| Formula | Symmetry | System | Theory | Result |
|---|---|---|---|---|
| PdNi3Si4 | Pm | +2.25% biaxial strain in the (100) plane | DFT (PBE) | lattice constant a 5.219 Å; lattice constant b 3.447 Å; lattice constant c 5.918 Å; density 6.157 g/cm³; mean distance to the nearest neighbour 2.338 Å; shortest distance from Si to its first shell of neighbours 2.271 Å |
| ScGe₂SbTe₅ | P3m1, #156 | - | rev-vdW-DF2 | lattice constant a 4.214 Å; lattice constant c 17.06 Å; density 6.012 g/cm³; mean distance to the nearest neighbour 2.931 Å |